{"formula": "YB6", "sg": "Pm-3m", "xc": "r²SCAN", "net magnetic moment μ [Bohr magnetons per atom]": 0.00}
{"formula": "cubic SrSnO3", "sg": "Pm-3m", "xc": "r²SCAN", "net magnetic moment μ [Bohr magnetons per atom]": 0.00}
{"formula": "tetragonal Cs3In2Br7", "sg": "I4/mmm, no. 139", "xc": "r²SCAN", "net magnetic moment μ [Bohr magnetons per atom]": 0.00}
{"formula": "monoclinic MgSiAsP", "sg": "Cc, no. 9", "xc": "HSE", "net magnetic moment μ [Bohr magnetons per atom]": 0.00}
{"formula": "monoclinic In2TeSe4", "sg": "C2/m, no. 12", "xc": "r2SCAN+rVV10", "net magnetic moment μ [Bohr magnetons per atom]": 0.00}
{"formula": "triclinic CaBi6O4(PO4)4", "sg": "P-1, no. 2", "xc": "HSE", "net magnetic moment μ [Bohr magnetons per atom]": 0.00}
{"formula": "In5Ge", "sg": "Cmmm", "xc": "r2SCAN+rVV10", "net magnetic moment μ [Bohr magnetons per atom]": 0.00}
{"formula": "monoclinic Gd12TaNb3O28", "sg": "C2/m, no. 12", "xc": "r²SCAN", "remark": "the magnetic order is undecided", "net magnetic moment μ [Bohr magnetons per atom]": 0.64}
{"formula": "tetragonal K4CdV5O15Cl", "sg": "P4, no. 75", "xc": "r²SCAN", "net magnetic moment μ [Bohr magnetons per atom]": 0.00}
{"formula": "BaTa2O6", "sg": "P-31m", "xc": "HSE", "net magnetic moment μ [Bohr magnetons per atom]": 0.00}
{"formula": "orthorhombic CsZnI3", "sg": "Cmc21, no. 36", "xc": "r2SCAN+rVV10", "net magnetic moment μ [Bohr magnetons per atom]": 0.00}
{"formula": "PbTi2SnO6", "sg": "Amm2", "xc": "r²SCAN", "net magnetic moment μ [Bohr magnetons per atom]": 0.00}